First-principles data

At the ωB97X-D3(BJ) level, the reactant complex of the gas-phase ligand exchange Pt(MeCp)(CH3)3 + Al(CH3)3 → Pt(CH3)4 + Al(MeCp)(CH3)2 (calculated as a singlet) shows a Al-C distance (bond that the reaction forms) of 3.12 Å and a Al-C Mayer bond order (bond that the reaction forms) of 0.02.
At the ωB97X-D3(BJ) level, gaseous AlMe2(NH3)⁻ (singlet, anion of: amminedimethylaluminium) shows a Al-C distance (center to ligand) of 2.043 Å, a Al-N distance of 2.155 Å, a C-Al-C angle of 101 degrees, a smallest C-Al-N angle of 91 degrees and a largest C-Al-N angle of 92 degrees.
According to ωB97X-D3(BJ), gaseous AlMe2(Me-amd)⁻ (doublet, anion of: (N,N'-dimethylacetamidinato)dimethylaluminium) (remark: the ion is at best metastable) has a Al-C distance (center to ligand) of 2.003 Å, a Al-N distance (center to ligand) of 1.884 Å, a C-Al-C angle of 110 degrees, a smallest C-Al-N angle of 116 degrees, a largest C-Al-N angle of 119 degrees and a N-Al-N angle of 73 degrees.
At the ωB97X-D3(BJ) level, the gas-phase proton-transfer reaction AlH(CH3)2 + N2H4 → AlH(NH2NH)(CH3) + CH4 shows a Al-C distance (reacting bond in the first reactant) of 1.95 Å, a Al-C Mayer bond order (reacting bond in the first reactant) of 1.06, a Hirshfeld charge on the Al in the first reactant of 0.55 e, a H-N distance (reacting bond in the second reactant) of 1.02 Å and a H-N Mayer bond order (reacting bond in the second reactant) of 0.99.
At the ωB97X-D3(BJ) level, the gas-phase reaction Al(CH3CH(CH3)O)(CH3)2 + cyclo[OSiH2OSiH2OSiH2OSiH2] → Al(OSiH2OSiH2OSiH2OSiH2CH3)(CH3CH(CH3)O)(CH3) (second reactant: a molecular model of a siloxane ring of four Si; surface modeled: silica) (remark: the new group bends back onto the metal, which a surface may not allow) shows a Al-C distance (broken bond, in the product) of 4.18 Å, a Al-C Mayer bond order (broken bond, in the product) of 0.00, a Al-O distance (new bond in the product) of 1.73 Å, a Al-O Mayer bond order (new bond in the product) of 1.03, a Si-C distance (new bond in the product) of 1.85 Å and a Si-C Mayer bond order (new bond in the product) of 1.16.
At the ωB97X-D3(BJ) level, the transition state of the gas-phase reaction Al(CH3CH(CH3)O)(CH3)2 + cyclo[OSiH2OSiH2] → Al(OSiH2OSiH2CH3)(CH3CH(CH3)O)(CH3) (singlet path; second reactant: a molecular model of a siloxane ring of two Si; surface modeled: silica) shows a Al-C distance (breaking bond) of 2.21 Å, a Al-C Mayer bond order (breaking bond) of 0.42, a Si-O distance (breaking bond) of 1.91 Å, a Si-O Mayer bond order (breaking bond) of 0.56, a Al-O distance (forming bond) of 1.78 Å and a Al-O Mayer bond order (forming bond) of 0.75.
At the ωB97X-D3(BJ) level, the gas-phase reaction Al(CH3)3 + cyclo[OSiH2OSiH2OSiH2OSiH2] → Al(OSiH2OSiH2OSiH2OSiH2CH3)(CH3)2 (second reactant: a molecular model of a siloxane ring of four Si; surface modeled: silica) (remark: the new group bends back onto the metal, which a surface may not allow) shows a Al-C distance (broken bond, in the product) of 4.17 Å, a Al-C Mayer bond order (broken bond, in the product) of 0.00, a Al-O distance (new bond in the product) of 1.75 Å, a Al-O Mayer bond order (new bond in the product) of 0.90, a Si-C distance (new bond in the product) of 1.85 Å and a Si-C Mayer bond order (new bond in the product) of 1.16.
At the ωB97X-D3(BJ) level, the gas-phase reaction Al(CH3CH(CH3)O)(CH3)2 + cyclo[NHSiH2NHSiH2] → Al(NHSiH2NHSiH2CH3)(CH3CH(CH3)O)(CH3) (second reactant: a molecular model of a silazane ring of two Si; surface modeled: silicon nitride) (remark: the new group bends back onto the metal, which a surface may not allow) shows a Al-C distance (broken bond, in the product) of 3.85 Å, a Al-C Mayer bond order (broken bond, in the product) of 0.00, a Al-N distance (new bond in the product) of 1.85 Å, a Al-N Mayer bond order (new bond in the product) of 0.90, a Si-C distance (new bond in the product) of 1.86 Å and a Si-C Mayer bond order (new bond in the product) of 1.15.
At the ωB97X-D3(BJ) level, the homogeneous gas reaction AlH(CH3)2 + SiH2 → AlH(SiH2CH3)(CH3) (bond insertion) shows a Al-C distance (broken bond, in the product) of 3.62 Å, a Al-C Mayer bond order (broken bond, in the product) of 0.00, a Al-Si distance (new bond in the product) of 2.44 Å, a Al-Si Mayer bond order (new bond in the product) of 0.92, a Si-C distance (new bond in the product) of 1.89 Å and a Si-C Mayer bond order (new bond in the product) of 1.10.
At the PBE0-D3(BJ) level, gaseous Al(CH3CH(CH2)CH3)2I shows a Al-C distance (centre to ligand) of 1.954 Å, a Al-I distance (centre to ligand) of 2.506 Å, an intrinsic atomic orbital charge on the central Al of 0.91 e and a Bader charge on the central Al of 2.23 e.
At the ωB97X-D3(BJ) level, gaseous AlMe3(NCMe) (name: (acetonitrile)trimethylaluminium) shows a Al-C distance (center to ligand) of 1.974 Å, a Al-N distance of 2.084 Å, a C-Al-C angle of 117 degrees and a C-Al-N angle of 99 degrees.
According to ωB97X-D3(BJ), gaseous Al(iPr)Cl2⁻ (doublet, anion of: dichloro(isopropyl)aluminium) has a Al-C distance (center to ligand) of 2.005 Å, a Al-Cl distance (center to ligand) of 2.216 Å, a smallest C-Al-Cl angle of 106 degrees, a largest C-Al-Cl angle of 108 degrees and a Cl-Al-Cl angle of 107 degrees.
At the PBE0-D3(BJ) level, gaseous AlMe2(hfac) (hfac: hexafluoroacetylacetonato) shows a Al-C distance (centre to ligand) of 1.945 Å, a Al-O distance (centre to ligand) of 1.876 Å, an intrinsic atomic orbital charge on the central Al of 1.24 e and a Bader charge on the central Al of 2.41 e.
At the ωB97X-D3(BJ) level, an intermediate of the gas-phase ligand exchange Al(CH3CH(CH3)O)(CH3)2 + AlH3 → AlH(CH3CH(CH3)O)(CH3) + AlH2(CH3) (singlet, both breaking and forming bonds present) shows a Al-C distance (bond that the reaction breaks) of 2.14 Å, a Al-C Mayer bond order (bond that the reaction breaks) of 0.57, a Al-H distance (bond that the reaction breaks) of 1.72 Å, a Al-H Mayer bond order (bond that the reaction breaks) of 0.49, a Al-H distance (bond that the reaction forms) of 1.74 Å and a Al-H Mayer bond order (bond that the reaction forms) of 0.43.
According to PBE0-D3(BJ), gaseous Al(CH2CHCH2)(N(CH3)2)2 has a Al-C distance (centre to ligand) of 1.97 Å, a Al-N distance (centre to ligand) of 1.779 Å, an intrinsic atomic orbital charge on the central Al of 1.16 e and a Bader charge on the central Al of 2.38 e.
According to ωB97X-D3(BJ), the transition state of the gas-phase reaction Al(CH3CH(CH3)O)(CH3)2 + Si(OH)(OSiH3)3 → Al(OSi(OSiH3)3)(CH3CH(CH3)O)(CH3) + CH4 (singlet path; second reactant: a molecular model of a lone silanol; surface modeled: silica) has a Al-C distance (breaking bond) of 2.10 Å, a Al-C Mayer bond order (breaking bond) of 0.75, a H-O distance (breaking bond) of 1.16 Å, a H-O Mayer bond order (breaking bond) of 0.45, a Al-O distance (forming bond) of 1.87 Å and a Al-O Mayer bond order (forming bond) of 0.64.